First-principles data

At the SevenNet-l3i5 (machine-learned potential) level, BaY₂N₂ (I4/mmm) shows a volume of 22.3 Å³ per atom.